Computed values

* the gas-phase dissociative ionization e⁻ + La(iPr-fmd) → La⁺ + iPr-fmd + 2 e⁻, iPr-fmd: N,N'-diisopropylformamidinato: ωB97M-V//ωB97X-D3(BJ) (remark: not checked against measurements; a ground state's spin is unsure; an atom's spin-orbit lowering may be too small) 0 K thermochemical threshold energy 10.00 eV
* the gas-phase reaction Si(NMe2)3(OH) → Si(NMe2)3 + OH: a collision-limit estimate on r2SCAN-D4//PBE0-D3(BJ) (remark: not checked against measurements) maximum possible log10 k∞ at 200 °C, k∞ in s⁻¹ -39.8, maximum possible log10 k∞ at 300 °C, k∞ in s⁻¹ -29.6, maximum possible log10 k∞ at 400 °C, k∞ in s⁻¹ -22.5
* monoclinic HfO2 (No. 14), interstitial iron (Fe_i), charge +3, spin 3/2, about Ci symmetry, nucleus: O with 3 Hf at 2.07 to 2.08 Å, 3.63 Å from the atom with the most spin, mean of 2 alike: r2SCAN on HSE06 geometries (remark: the sign means little, as η is near 1) oxygen-17 quadrupole coupling constant (QCC) 0.65 MHz
* clean Ru(0001) surface, reaction [C5H9O2]* + HfCl4 → Cl* + [C5H9O2]HfCl3* at a full inhibitor layer of pivalic acid (bound by tBuCOOH → C5H9O2* + ½ H2; 3.8 per nm²), less one molecule per cell,, 1.57 nm² surface unit cell, gas-phase pressure of 10 Pa: transition-state theory on rev-vdW-DF2//r2SCAN+rVV10 (remark: not checked against measurements; an upper limit; other bonds change too; with estimated vibrations) log10(r_net / s⁻¹) per site at 150 °C, competing reactions neglected 4.2, log10(r_net / s⁻¹) per site at 250 °C, competing reactions neglected 4.1, log10(r_net / s⁻¹) per site at 350 °C, competing reactions neglected 4.0
* diffusion of the Ru vacancy along the coincidence interface of RuAl(110) with Ti(0001), matched at 10:18 surface cells, rotated by 5.3°, Ti strained by -2.2% and -4.2%: RPBE (remark: the same calculation in r2SCAN missed its lab check; an idealized interface) energy barrier to migration along [001] 2.30 eV, energy barrier to migration along [1-10] 1.92 eV, migration barrier along the easiest direction, referenced to bulk -0.04 eV, migration barrier in the easiest direction minus the bulk's, plus the segregation energy -0.19 eV
* a-Ta2O5 with an OH site density of 4.7 sites/nm², tricarbonyl(trimethylenemethane)ruthenium adsorbed on a full inhibitor layer of acetylacetone (enol) (bound by Hacac + OH* → C5H7O2* + H2O; 3.1 per nm²), less one molecule per cell,, 1.27 nm² surface unit cell, gas-phase pressure of 10 Pa: transition-state theory on HSE06-D3(BJ)//r2SCAN+rVV10 (remark: not checked against measurements; one patch of a glass that a learned potential made; the slab has a lower form; with estimated vibrations) log₁₀ of the equilibrium fractional surface coverage of the undissociated molecule at 250 °C, reactions excluded -5.3
* clean Ge(001)-2×1, strained by −3.0% in its plane, reaction Si2H6(g) → Si2H5* + H* (dissociative adsorption) at the two atoms of one dimer (bare Ge and bare Ge), 2.41 nm² cell: rev-vdW-DF2//r2SCAN+rVV10 (remark: r2SCAN+rVV10 missed its lab check on barriers) activation energy from the adsorbed state 0.56 eV, ΔE_TS with reactants at infinite separation as reference 0.17 eV, activation energy for the back reaction 1.51 eV, overall barrier height, largest energy difference between any state and a later, higher one 0.56 eV
* Si (Fd-3m) doped with 0.463 at.% substitutional Te (2.3×10²⁰ cm⁻³), periodic dopants in the neutral charge state, lattice vectors of the r2SCAN-relaxed undoped host, spin-orbit effects omitted: LAK on r2SCAN geometries (remark: not checked against measurements; its carriers are neither clearly free nor bound) calculated average position of the spin-majority impurity-derived gap band with respect to the valence band top 1.05 eV, calculated minimum energy E_min of the impurity-derived majority-spin gap states (vs. VBM) 0.91 eV, calculated top of the majority-spin in-gap impurity band relative to the VBM 1.09 eV, fractional occupancy f of the majority-spin impurity band within the gap 95 %, percentage tellurium character of the dopant-induced in-gap band in the majority spin channel 14 %, degree of localisation of the majority-spin in-gap impurity band on the atoms neighbouring Te 31 %
* gas-phase reaction InCl3(NMe3) → InCl3 + NMe3: ωB97M-V//PBE0-D3(BJ) (remark: this method missed its lab check) enthalpy of bond dissociation at 298 K 151.2 kJ/mol, G(products) − G(reactants) at 298 K and 1 bar 101 kJ/mol, G(products) − G(reactants) at 500 K and 1 bar 66 kJ/mol, G(products) − G(reactants) at 700 K and 1 bar 31 kJ/mol
* 4H-SiC (P63mc), C on Si's site next to a vacancy of Si, 4H polytype, charge -1, spin 3/2, on the hexagonal site of Si and the quasi-cubic site of Si, about Cs symmetry, nucleus: C with 1 C at 1.57 Å and 2 Si at 1.88 to 1.89 Å, with the most spin: DD-PBE0 on HSE06 geometries ¹³C isotropic hyperfine parameter a_iso 37.4 MHz, anisotropic ¹³C HFC A_aniso (A∥ = A_iso + 2A_aniso) 21.2 MHz, integrated spin magnetization in the atom's Voronoi volume 0.700 electrons
* orthorhombic (Pca2_1) Hf0.5Zr0.5O2(111) ferroelectric capacitor with Co(0001) electrodes at zero bias, thickness: 6 cation planes, alloy: ordered, electrodes: hcp Co strained to the film, model: abrupt single-domain, P reference: cubic fluorite: r2SCAN+rVV10 (remark: not checked against measurements) mid-film out-of-plane polarization as a fraction of the bulk value 99 %
* H_i near the Al2O3/4H-SiC(0001) interface, 2.5 Å into the 4H-SiC from interface 1, the Si face, (0001), of 4H-SiC against Al2O3, bonded to 1 C + 1 Si at charge +1, bonded to 3 Si at charge -1: HSE06 hybrid DFT (remark: one site in one model; its depth differs with its charge) total spin magnetic moment (q = +1) 0.00 Bohr magnetons, shortest bond distance from the H atom, to a neighbouring C, charge state +1 1.129 Å, IAO atomic charge of H for the defect in charge state +1 0.30 e
* OsW2B2 (No. 58), crystal structure from r2SCAN, cell edges c, a, b in order of increasing length: LAK ballistic-limit conductance per cross-sectional area, current crossing the (111) plane 0.600 ×10¹⁵ S/m²
* zinc-blende GaP, gallium–phosphorus divacancy (VGa–VP), charge +2, spin 1, about Cs symmetry, nucleus: P with 3 Ga at 2.35 to 2.36 Å, with the most spin: PBEsol on HSE06 geometries (remark: the isotropic part lacks core polarization; in a test radical the isotropic part was over 25% off the all-electron value) isotropic ³¹P hyperfine coupling constant 196 MHz, axial hyperfine parameter b of phosphorus-31 (with A∥ = a + 2b) 71.6 MHz
* Hg3Ca5 (No. 140), after r2SCAN structural relaxation: r2SCAN + SOC average carrier speed at the Fermi level 2.62 ×10⁵ m/s
* H-covered Si(100)-p(2×1) with all dimers doubly occupied (one H per dimer Si), N atom (in C12H30HfN3; bonded to 2 C and Hf; one of 3 alike) of the adsorbed product of the step Si-H* + Hf(NEt2)4 → Si-Hf(NEt2)3* + HNEt2, at a coverage of 0.85/nm²: HSE06 ΔSCF on r2SCAN+rVV10 geometries (remark: not checked against measurements; the product may have lower forms) core-level N 1s binding-energy shift (relative to N bonded to 2 C and Hf in gaseous Hf(NEt2)4) 0.11 eV
* Mg/Zr co-substituted wurtzite AlN with cation-site fractions of 16.7% Mg and 16.7% Zr, fully relaxed, one Al32Mg8Zr8N48 SQS, uniform switching through the layered hexagonal (P6_3/mmc) structure: HSE06 on r2SCAN+rVV10 geometries (remark: not checked against measurements) polarization reversal barrier 103.6 meV per formula unit
* gaseous OsO2Cl2, name: dichlorodioxoosmium: ωB97M-V//ωB97X-D3(BJ) osmium 5d content of the orbital vacated by vertical electron removal 51 %, chlorine 3p content of the orbital vacated by vertical electron removal 33 %, oxygen 2p content of the orbital vacated by vertical electron removal 14 %, √⟨r²⟩ of the orbital emptied upon vertical ionization 1.7 Å
* the reaction SiClF2* → SiF2* + Cl* on Si-terminated PtSi(011) (axes b < a < c): rev-vdW-DF2 (remark: not checked against measurements) reaction energy for separately adsorbed reactants and products -0.30 eV
* polar o-ZrO2 with 6.25% of the cations replaced by Gd and 1.56% of the O sites left vacant as compensation, (111) epitaxial film, biaxial strain of 0%, alloy modelled by one Zr30Gd2O63 SQS, spatially uniform switching where the spacer layers turn polar and the polar layers turn into spacers: r2SCAN+rVV10 (remark: 4f levels left out) V‡ per cation site 34.35 Å³, calculated energy gap (at the transition state) 4.31 eV
* amorphous In-Ga-O with In:Ga = 1:1, Ga atom (bonded to 4 O at 1.81 to 1.90 Å), non-defective cell, melt-quench realization 4: LAK on r2SCAN geometries (remark: such values missed their lab check; a learned potential made the glass) gallium-71 quadrupolar coupling C_Q -11.2 MHz
* clean W(110) surface, reaction Ru(tmm)(CO)3 → C7H5O3Ru* + H* (by C-H scission; Ru(tmm)(CO)3 = tricarbonyl(trimethylenemethane)ruthenium) at a full inhibitor layer of (dimethylamino)trimethylsilane (bound by SiMe3(NMe2) → SiC5H14N* + ½ H2; 2.0 per nm²), 1.48 nm² surface unit cell: rev-vdW-DF2//r2SCAN+rVV10 (remark: not checked against measurements) ΔE‡ relative to the separated reactants 0.79 eV, activation barrier from the adsorbed state 1.07 eV, shift of the transition-state energy by the inhibitor, inhibited less uninhibited surface, each at its best site 5.79 eV, reaction energy from the separated reactants to the adsorbed products 0.01 eV
* AsOF3 → AsOF2 + F (gas phase): B2GP-PLYP-D3(BJ)//ωB97X-D3(BJ) (remark: not checked against measurements) ΔE_diss(0 K) 4.49 eV
* loss of SiCl from adsorbed cyclo[CH(SiCl)CHCHCHCH] to give Cp(ads) and SiCl(ads) on C49-TiSi2(021) terminated by silicon (cell setting a < c < b): r2SCAN+rVV10//rev-vdW-DF2 (remark: not checked against measurements) reaction energy for separately adsorbed reactants and products 0.05 eV